Calculated properties

- alpha-Al2O3, Ge(Al), charge 0, spin 1/2, about C3 symmetry, nucleus: Al with 6 O at 1.86 to 1.97 Å, 2.75 Å from the atom with the most spin: HSE06 hybrid DFT (remark: this charge is never the stable one; the isotropic part lacks core polarization) principal ²⁷Al hyperfine value (smallest in size) -1.84 MHz, principal ²⁷Al hyperfine value (middle in size) -3.58 MHz, principal ²⁷Al hyperfine value (largest in size) -3.58 MHz